Calculated properties

Ir3Rh (P4/mmm) | DFT-PBEsol | calculated band gap 0.0 eV